Calculated properties

PET-MAD-S 1.6 (machine-learned potential) run on V3Mo5 (space group P4/mmm) finished: shear modulus (VRH average) = 81.52 GPa, Young's modulus (Voigt–Reuss–Hill average) = 213.1 GPa, elastic stiffness c11 = 334.6 GPa, elastic stiffness c12 = 104.8 GPa, elastic stiffness c13 = 113.2 GPa, elastic stiffness c33 = 324.3 GPa
r2SCAN meta-GGA run on La₄PdPtN₄ (space group Cmmm, No. 65) finished: shear modulus (VRH average) = 55.11 GPa, Young's modulus (Voigt–Reuss–Hill average) = 143.7 GPa, energy of mixing ΔE_mix (reference states: La₂PtN₂ and La₂PdN₂, both in space group I4/mmm) = -1.312 meV per atom, Poisson's ratio (Hill) = 0.304, polycrystalline longitudinal sound velocity = 4.798 km s⁻¹, isotropic aggregate VS = 2.547 km s⁻¹
rigid-ion Morse (force field) run on MgZnSiO₄ (space group Imma, No. 74) finished: shear modulus (VRH average) = 73.50 GPa, Young's modulus (Voigt–Reuss–Hill average) = 193.6 GPa, highest zone-center phonon frequency of the computed cell = 899.9 1/cm, Poisson's ratio (Hill) = 0.317, polycrystalline longitudinal sound velocity = 7.938 km s⁻¹, isotropic aggregate VS = 4.108 km s⁻¹
MACE-MPA-0 (machine-learned potential) run on Rb₄Cd₄O₂SeS₃ (space group P1, No. 1) finished: shear modulus (VRH average) = 11.76 GPa, Young's modulus (Voigt–Reuss–Hill average) = 30.04 GPa, highest zone-center phonon frequency of the computed cell = 520.5 1/cm, energy of mixing ΔE_mix (reference states: Rb₂Cd₂OSe₂ and Rb₂Cd₂OS₂, both in space group C2/m) = 0.153 meV per atom, Poisson's ratio (Hill) = 0.278, polycrystalline longitudinal sound velocity = 2.944 km s⁻¹
r2SCAN meta-GGA run on RbAuO (space group I4/mmm, No. 139) finished: shear modulus (VRH average) = 12.88 GPa, Young's modulus (Voigt–Reuss–Hill average) = 33.89 GPa, elastic stiffness c11 = 56.49 GPa, elastic stiffness c12 = 24.24 GPa, elastic stiffness c13 = 14.55 GPa, elastic stiffness c33 = 56.37 GPa
SevenNet-l3i5 (machine-learned potential) run on Ge₃Si₁₁ (space group Cm, No. 8) finished: shear modulus (VRH average) = 44.34 GPa, Young's modulus (Voigt–Reuss–Hill average) = 113.5 GPa, Poisson's ratio (Hill) = 0.280, estimated Vickers hardness (empirical correlation) = 6.695 GPa
SevenNet-l3i5 (machine-learned potential) run on Y₃AuAl₃Si₂ (space group P6̄2m, No. 189) finished: shear modulus (VRH average) = 29.20 GPa, Young's modulus (Voigt–Reuss–Hill average) = 78.63 GPa, elastic stiffness c11 = 110.7 GPa, elastic stiffness c12 = 68.37 GPa, elastic stiffness c13 = 70.06 GPa, elastic stiffness c33 = 133.2 GPa
MACE-MPA-0 (machine-learned potential) run on CrTiHfN₃ (space group P3m1, No. 156) (remark: not the ground state) finished: shear modulus (VRH average) = 115.8 GPa, Young's modulus (Voigt–Reuss–Hill average) = 300.1 GPa, elastic stiffness c11 = 396.7 GPa, elastic stiffness c12 = 167.8 GPa, elastic stiffness c13 = 166.3 GPa, elastic stiffness c33 = 415.3 GPa
PET-OMat-S+D3(BJ) (machine-learned potential) run on Zr2Sn3Se10 (space group C2/m) finished: shear modulus (VRH average) = 19.12 GPa, Young's modulus (Voigt–Reuss–Hill average) = 48.58 GPa, Poisson's ratio (Hill) = 0.271
SevenNet-l3i5 (machine-learned potential) run on SrPdSb (space group I4₁md, No. 109) finished: shear modulus (VRH average) = 14.56 GPa, Young's modulus (Voigt–Reuss–Hill average) = 40.41 GPa, elastic stiffness c11 = 72.55 GPa, elastic stiffness c12 = 43.91 GPa, elastic stiffness c13 = 56.10 GPa, elastic stiffness c33 = 96.65 GPa
PET-OMAD-S (machine-learned potential) run on CdHg₂Te₃ (space group Cmc2₁, No. 36) finished: shear modulus (VRH average) = 11.28 GPa, Young's modulus (Voigt–Reuss–Hill average) = 30.86 GPa, highest zone-center phonon frequency of the computed cell = 148.6 1/cm, energy of mixing ΔE_mix (reference states: CdTe and HgTe, both in space group P63mc) = 3.125 meV per atom, Poisson's ratio (Hill) = 0.368, polycrystalline longitudinal sound velocity = 2.741 km s⁻¹
MACE-MPA-0 (machine-learned potential) run on Pt₃Ni₅ (space group Cmmm, No. 65) finished: shear modulus (VRH average) = 85.08 GPa, Young's modulus (Voigt–Reuss–Hill average) = 225.7 GPa, Poisson's ratio (Hill) = 0.326, polycrystalline longitudinal sound velocity = 4.823 km s⁻¹, isotropic aggregate VS = 2.449 km s⁻¹, Debye characteristic temperature from elastic data = 348.8 K
MACE-MPA-0 (machine-learned potential) run on InBiTe₂ (space group Cm, No. 8) finished: shear modulus (VRH average) = 12.12 GPa, Young's modulus (Voigt–Reuss–Hill average) = 31.42 GPa, elastic stiffness c11 = 41.77 GPa, elastic stiffness c12 = 16.80 GPa, elastic stiffness c13 = 17.30 GPa, elastic stiffness c33 = 45.39 GPa
PET-MAD-S 1.6 (machine-learned potential) run on CsAuH3 (space group I4/mmm) finished: shear modulus (VRH average) = 10.15 GPa, Young's modulus (Voigt–Reuss–Hill average) = 25.12 GPa, elastic stiffness c11 = 32.08 GPa, elastic stiffness c12 = 3.98 GPa, elastic stiffness c13 = 9.83 GPa, elastic stiffness c33 = 32.89 GPa
DFT (PBEsol) run on ordered GaP₀.₈Sb₀.₂ (space group Cm, No. 8) finished: shear modulus (VRH average) = 47.23 GPa, Young's modulus (Voigt–Reuss–Hill average) = 117.4 GPa, Poisson's ratio (Hill) = 0.243, estimated Vickers hardness (empirical correlation) = 7.132 GPa, polycrystalline longitudinal sound velocity = 5.511 km s⁻¹
r2SCAN meta-GGA run on ZrTi₃W₂Si₄ (space group Amm2, No. 38) (remark: doubtful: the k-mesh, or the interpolation on it, may be too coarse) finished: shear modulus (VRH average) = 121.9 GPa, Young's modulus (Voigt–Reuss–Hill average) = 300.5 GPa